Simulation summary

ωB97M-V//ωB97X-D3(BJ) predicts that the gas-phase dissociative ionization e⁻ + ScCl3(PH3) → ScCl2(PH3) + Cl⁺ + 2 e⁻ (remark: not checked against measurements) has a thermochemical threshold energy at 0 K of 18.13 eV. ωB97M-V//ωB97X-D3(BJ) predicts that dissociative ionization of gas-phase GaClBr2 by electron impact to give GaBr2⁺ + Cl + 2e⁻ (remark: not checked against measurements) has a thermochemical threshold energy at 0 K of 11.86 eV. r2SCAN-D4//ωB97X-D3(BJ) gives the gas-phase dissociative ionization e⁻ + CuH(dmap) → CuH⁺ + dmap + 2 e⁻ (dmap: 1-dimethylamino-2-propoxo) (remark: not checked against measurements) a thermochemical threshold energy at 0 K of 12.23 eV. r2SCAN-D4//ωB97X-D3(BJ) predicts that the gas-phase dissociative ionization e⁻ + GeCl3(NMe2) → GeCl3 + NMe2⁺ + 2 e⁻ (remark: not checked against measurements; a ground state's spin is unsure; the ion is taken intact, though it has a lower isomer) has a thermochemical threshold energy at 0 K of 11.36 eV. r2SCAN-D4//ωB97X-D3(BJ) gives IrCl3⁻ formation through loss of neutral OH in DEA to gaseous IrCl3(OH) (remark: not checked against measurements; a ground state's spin is unsure) a thermochemical threshold energy at 0 K of -0.28 eV. ωB97M-V//ωB97X-D3(BJ) predicts that the gas-phase dipolar dissociation e⁻ + Si(SiH3)Cl3 → SiCl3⁻ + SiH3⁺ + e⁻ (remark: not checked against measurements) has a thermochemical threshold energy at 0 K of 8.30 eV. B2GP-PLYP-D3(BJ)//ωB97X-D3(BJ) predicts that I⁺ fragment ion production via e⁻ + CF3CH2I → CF3CH2 + I⁺ + 2e⁻ in the gas phase (parent molecule: 1,1,1-trifluoro-2-iodoethane) (remark: this method's mean absolute error is over its lab check's limit) has a thermochemical threshold energy at 0 K of 12.51 eV. ωB97M-V//ωB97X-D3(BJ) gives the gas-phase reaction e + Mo(CO)2(NO) → NO⁺ + Mo(CO)2 + 2e (remark: not checked against measurements; a ground state's spin is unsure) a thermochemical threshold energy at 0 K of 11.79 eV. PBE0-D3(BJ)//ωB97X-D3(BJ) predicts that the gas-phase dissociative ionization e⁻ + GaMe2(OSiMe3) → GaMe(OSiMe3)⁺ + CH3 + 2 e⁻ (remark: not checked against measurements) has a thermochemical threshold energy at 0 K of 9.37 eV. ωB97M-V//ωB97X-D3(BJ) predicts that GeH⁻ formation through loss of neutral GeH3 in DEA to gaseous GeH(GeH3) (remark: not checked against measurements) has a thermochemical threshold energy at 0 K of 1.21 eV. ωB97M-V//ωB97X-D3(BJ) gives the gas-phase dissociative electron attachment e⁻ + ZnMe(nPr) → ZnMe + nPr⁻ (remark: not checked against measurements) a thermochemical threshold energy at 0 K of 2.99 eV. r2SCAN-D4//ωB97X-D3(BJ) predicts that the gas-phase ion-pair formation e⁻ + SiMe2(SH) → SiMe2⁺ + SH⁻ + e⁻ (remark: not checked against measurements) has a thermochemical threshold energy at 0 K of 8.41 eV. B2GP-PLYP-D3(BJ)//ωB97X-D3(BJ) gives the gas-phase dissociative ionization e⁻ + SiH2(OMe)2 → SiH2(OMe) + OCH3⁺ (rearranged) + 2 e⁻ (remark: not checked against measurements) a thermochemical threshold energy at 0 K of 12.19 eV. ωB97M-V//ωB97X-D3(BJ) gives the gas-phase dissociative ionization e⁻ + WEtCl5 → WCl5⁺ + C2H5 + 2 e⁻ (remark: not checked against measurements) a thermochemical threshold energy at 0 K of 9.61 eV. B2GP-PLYP-D3(BJ)//ωB97X-D3(BJ) predicts that the gas-phase dissociative ionization e⁻ + Si(NMe2)(OMe) → Si(OMe)⁺ + NMe2 + 2 e⁻ (remark: not checked against measurements) has a thermochemical threshold energy at 0 K of 10.10 eV. ωB97M-V//ωB97X-D3(BJ) gives the electron-attachment-induced cleavage of vapor-phase GaCl2(NH3) into neutral GaCl(NH3) and the atomic chlorine anion (remark: not checked against measurements) a thermochemical threshold energy at 0 K of -1.08 eV. B2GP-PLYP-D3(BJ)//ωB97X-D3(BJ) gives the gas-phase dissociative ionization e⁻ + HfCp2(OH)2 → HfCp2(OH)⁺ + OH + 2 e⁻ (remark: not checked against measurements) a thermochemical threshold energy at 0 K of 10.33 eV. B2GP-PLYP-D3(BJ)//ωB97X-D3(BJ) predicts that O⁺ fragment ion production via e⁻ + MoO3 → MoO2 + O⁺ + 2e⁻ in the gas phase (remark: not checked against measurements) has a thermochemical threshold energy at 0 K of 19.77 eV. ωB97M-V//ωB97X-D3(BJ) predicts that the gas-phase ion-pair formation e⁻ + GeMe3(NEtMe) → GeMe3⁻ + NEtMe⁺ (rearranged) + e⁻ (remark: not checked against measurements) has a thermochemical threshold energy at 0 K of 7.16 eV. PBE0-D3(BJ)//ωB97X-D3(BJ) predicts that the electron-attachment-induced cleavage of vapor-phase RuF3(NH2) into neutral RuF2(NH2) and the atomic fluorine anion (remark: not checked against measurements; a ground state's spin is unsure) has a thermochemical threshold energy at 0 K of 0.36 eV. PBE0-D3(BJ)//ωB97X-D3(BJ) gives the YBr2⁺ + NH2 + 2e⁻ channel in electron ionization of gas-phase YBr2(NH2) (remark: not checked against measurements) a thermochemical threshold energy at 0 K of 10.76 eV. B2GP-PLYP-D3(BJ)//ωB97X-D3(BJ) predicts that the gas-phase dissociative ionization e⁻ + Mo(iPrCp)2H → Mo(iPrCp)H⁺ + iPrCp + 2 e⁻ (remark: not checked against measurements; a ground state's spin is unsure) has a thermochemical threshold energy at 0 K of 11.40 eV. B2GP-PLYP-D3(BJ)//ωB97X-D3(BJ) gives dissociative electron capture by CF3CF=CHF in the gas phase to give CF3CFCF⁻ and atomic hydrogen (parent molecule: (Z)-1,2,3,3,3-pentafluoropropene) (remark: not checked against measurements) a thermochemical threshold energy at 0 K of 2.17 eV. r2SCAN-D4//ωB97X-D3(BJ) predicts that the gas-phase dissociative ionization e⁻ + GeH2Et → GeHEt⁺ + H + 2 e⁻ (remark: not checked against measurements) has a thermochemical threshold energy at 0 K of 10.57 eV. r2SCAN-D4//ωB97X-D3(BJ) gives the gas-phase dissociative ionization e⁻ + MoCp(CO)2 → Mo(CO)2 + Cp⁺ + 2 e⁻ (remark: not checked against measurements; a ground state's spin is unsure) a thermochemical threshold energy at 0 K of 12.40 eV. B2GP-PLYP-D3(BJ)//ωB97X-D3(BJ) predicts that C⁺ production in the gas phase through e⁻ + CCl → C⁺ + Cl + 2e⁻ (remark: not checked against measurements) has a thermochemical threshold energy at 0 K of 15.35 eV. B2GP-PLYP-D3(BJ)//ωB97X-D3(BJ) gives the gas-phase dissociative electron attachment e⁻ + InMe2(nPr) → InMe(nPr)⁻ + CH3 (remark: not checked against measurements) a thermochemical threshold energy at 0 K of 1.39 eV. CCSD(T)//ωB97X-D3(BJ) predicts that the gas-phase dissociative ionization e⁻ + HO2 → O2 + H⁺ + 2 e⁻ (parent molecule: hydroperoxyl radical) (remark: not checked against measurements) has a thermochemical threshold energy at 0 K of 15.65 eV. r2SCAN-D4//ωB97X-D3(BJ) predicts that the gas-phase dissociative electron attachment e⁻ + Ni(OMe)2 → Ni(OMe)⁻ + OCH3 (remark: not checked against measurements; a ground state's spin is unsure) has a thermochemical threshold energy at 0 K of 2.60 eV. PBE0-D3(BJ)//ωB97X-D3(BJ) predicts that the gas-phase dissociative electron attachment e⁻ + Co(acac) → Co + acac⁻ (acac: acetylacetonato) (remark: not checked against measurements) has a thermochemical threshold energy at 0 K of 0.98 eV. r2SCAN-D4//ωB97X-D3(BJ) predicts that the gas-phase dissociative electron attachment e⁻ + YCl2(SH) → YCl2⁻ + SH (remark: not checked against measurements) has a thermochemical threshold energy at 0 K of 2.81 eV. ωB97M-V//ωB97X-D3(BJ) predicts that the gas-phase dissociative ionization e⁻ + SeO(OH) → Se(OH)⁺ + O + 2 e⁻ (remark: not checked against measurements) has a thermochemical threshold energy at 0 K of 13.17 eV.